| Formula | System | Theory | Remark | Result |
|---|---|---|---|---|
| formation of acac* and Si(CH$_3$)$_2$* from Si(CH$_3$)$_2$(OC(CH$_3$)(CHC(CH$_3$)(O)))* on the (110) surface of molybdenum | acac: acetylacetonate | RPBE//rev-vdW-DF2 | - | reaction barrier measured from the adsorbed reactant 0.07 eV |
| reaction Ru(C6H6)(chd)* → Ru(cyclo[CCHCHCHCHCH])(chd)* + H* on Ru(0001) precovered with 3.8 NH per nm² | 1.59 nm² cell, chd: 1,3-cyclohexadiene | r2SCAN+rVV10//rev-vdW-DF2 | the same calculation in rev-vdW-DF2 missed its lab check on clean surfaces' barriers | reaction barrier measured from the adsorbed reactant 0.85 eV; ΔE$_{TS}$ relative to the clean surface (gas-phase reference for both) 0.77 eV |